{"compound": "orthorhombic ZnMgNI", "space_group": "Pnma", "method": "DFT-r2SCAN", "N rms displacement from equilibrium along a, ⟨u_a²⟩^(1/2), at 298 K [Å]": 0.094, "N rms displacement from equilibrium along b, ⟨u_b²⟩^(1/2), at 298 K [Å]": 0.086, "rms thermal displacement of N atoms parallel to c at 298 K [Å]": 0.093, "I rms displacement from equilibrium along a, ⟨u_a²⟩^(1/2), at 298 K [Å]": 0.120, "I rms displacement from equilibrium along b, ⟨u_b²⟩^(1/2), at 298 K [Å]": 0.107, "rms thermal displacement of I atoms parallel to c at 298 K [Å]": 0.120}
{"compound": "orthorhombic ZrNbP (zirconium niobium phosphide)", "space_group": "Pnma", "method": "DFT-r2SCAN", "Zr rms displacement from equilibrium along a, ⟨u_a²⟩^(1/2), at 298 K [Å]": 0.060, "Zr rms displacement from equilibrium along b, ⟨u_b²⟩^(1/2), at 298 K [Å]": 0.057, "rms thermal displacement of Zr atoms parallel to c at 298 K [Å]": 0.061, "Nb rms displacement from equilibrium along a, ⟨u_a²⟩^(1/2), at 298 K [Å]": 0.053, "Nb rms displacement from equilibrium along b, ⟨u_b²⟩^(1/2), at 298 K [Å]": 0.056, "rms thermal displacement of Nb atoms parallel to c at 298 K [Å]": 0.050}
{"compound": "trigonal BaNiP2O8", "space_group": "P-3", "method": "r²SCAN+U", "rms thermal displacement of O atoms parallel to c at 298 K [Å]": 0.096, "O RMS displacement ⊥ c at 298 K [Å]": 0.081}
{"compound": "tetragonal MnGaAlSe4 (manganese gallium aluminum selenide)", "space_group": "I-4", "method": "r²SCAN+rVV10", "rms thermal displacement of Mn atoms parallel to c at 298 K [Å]": 0.126, "Mn RMS displacement ⊥ c at 298 K [Å]": 0.113, "rms thermal displacement of Ga atoms parallel to c at 298 K [Å]": 0.099, "Ga RMS displacement ⊥ c at 298 K [Å]": 0.112, "rms thermal displacement of Al atoms parallel to c at 298 K [Å]": 0.102, "Al RMS displacement ⊥ c at 298 K [Å]": 0.102}
{"compound": "orthorhombic Sr3Te2Se", "space_group": "Immm", "method": "r²SCAN+rVV10", "Se rms displacement from equilibrium along a, ⟨u_a²⟩^(1/2), at 298 K [Å]": 0.099, "Se rms displacement from equilibrium along b, ⟨u_b²⟩^(1/2), at 298 K [Å]": 0.112, "rms thermal displacement of Se atoms parallel to c at 298 K [Å]": 0.102}
{"compound": "V2O5", "space_group": "Pnma", "method": "r²SCAN+rVV10", "V rms displacement from equilibrium along a, ⟨u_a²⟩^(1/2), at 298 K [Å]": 0.079, "V rms displacement from equilibrium along b, ⟨u_b²⟩^(1/2), at 298 K [Å]": 0.070, "rms thermal displacement of V atoms parallel to c at 298 K [Å]": 0.096, "O rms displacement from equilibrium along a, ⟨u_a²⟩^(1/2), at 298 K [Å]": 0.109, "O rms displacement from equilibrium along b, ⟨u_b²⟩^(1/2), at 298 K [Å]": 0.107, "rms thermal displacement of O atoms parallel to c at 298 K [Å]": 0.117}
{"compound": "Bi2(SeO4)(TeO3)2", "space_group": "C2/c", "method": "DFT-r2SCAN", "Bi rms displacement from equilibrium along a, ⟨u_a²⟩^(1/2), at 298 K [Å]": 0.122, "Bi rms displacement from equilibrium along b, ⟨u_b²⟩^(1/2), at 298 K [Å]": 0.107, "rms thermal displacement of Bi atoms parallel to c at 298 K [Å]": 0.100, "Te rms displacement from equilibrium along a, ⟨u_a²⟩^(1/2), at 298 K [Å]": 0.097, "Te rms displacement from equilibrium along b, ⟨u_b²⟩^(1/2), at 298 K [Å]": 0.113, "rms thermal displacement of Te atoms parallel to c at 298 K [Å]": 0.098}
{"compound": "monoclinic Sr2ZrSnO6 (strontium zirconium tin oxide)", "space_group": "P2_1/c", "method": "DFT-r2SCAN", "Sr rms displacement from equilibrium along a, ⟨u_a²⟩^(1/2), at 298 K [Å]": 0.082, "Sr rms displacement from equilibrium along b, ⟨u_b²⟩^(1/2), at 298 K [Å]": 0.088, "rms thermal displacement of Sr atoms parallel to c at 298 K [Å]": 0.083, "Zr rms displacement from equilibrium along a, ⟨u_a²⟩^(1/2), at 298 K [Å]": 0.056, "Zr rms displacement from equilibrium along b, ⟨u_b²⟩^(1/2), at 298 K [Å]": 0.056, "rms thermal displacement of Zr atoms parallel to c at 298 K [Å]": 0.056}
{"compound": "tetragonal MoNa3O4Cl", "space_group": "P4/nmm", "method": "DFT-r2SCAN", "rms thermal displacement of Na atoms parallel to c at 298 K [Å]": 0.130, "Na RMS displacement ⊥ c at 298 K [Å]": 0.124, "rms thermal displacement of Mo atoms parallel to c at 298 K [Å]": 0.096, "Mo RMS displacement ⊥ c at 298 K [Å]": 0.088, "rms thermal displacement of O atoms parallel to c at 298 K [Å]": 0.129, "O RMS displacement ⊥ c at 298 K [Å]": 0.125}
{"compound": "Ruddlesden-Popper MnSr2O4", "method": "r²SCAN+U", "rms thermal displacement of Sr atoms parallel to c at 298 K [Å]": 0.065, "Sr RMS displacement ⊥ c at 298 K [Å]": 0.072, "rms thermal displacement of Mn atoms parallel to c at 298 K [Å]": 0.057, "Mn RMS displacement ⊥ c at 298 K [Å]": 0.051, "rms thermal displacement of O atoms parallel to c at 298 K [Å]": 0.079, "O RMS displacement ⊥ c at 298 K [Å]": 0.078}
{"compound": "orthorhombic LaCuHf2N4 (lanthanum copper hafnium nitride)", "space_group": "Cmcm", "method": "DFT-r2SCAN", "La rms displacement from equilibrium along a, ⟨u_a²⟩^(1/2), at 298 K [Å]": 0.055, "La rms displacement from equilibrium along b, ⟨u_b²⟩^(1/2), at 298 K [Å]": 0.058, "rms thermal displacement of La atoms parallel to c at 298 K [Å]": 0.083, "Cu rms displacement from equilibrium along a, ⟨u_a²⟩^(1/2), at 298 K [Å]": 0.080, "Cu rms displacement from equilibrium along b, ⟨u_b²⟩^(1/2), at 298 K [Å]": 0.065, "rms thermal displacement of Cu atoms parallel to c at 298 K [Å]": 0.061}
{"compound": "orthorhombic BaMn3P3O12", "space_group": "Imma", "method": "r²SCAN+U", "Ba rms displacement from equilibrium along a, ⟨u_a²⟩^(1/2), at 298 K [Å]": 0.089, "Ba rms displacement from equilibrium along b, ⟨u_b²⟩^(1/2), at 298 K [Å]": 0.103, "rms thermal displacement of Ba atoms parallel to c at 298 K [Å]": 0.074, "Mn rms displacement from equilibrium along a, ⟨u_a²⟩^(1/2), at 298 K [Å]": 0.081, "Mn rms displacement from equilibrium along b, ⟨u_b²⟩^(1/2), at 298 K [Å]": 0.075, "rms thermal displacement of Mn atoms parallel to c at 298 K [Å]": 0.085}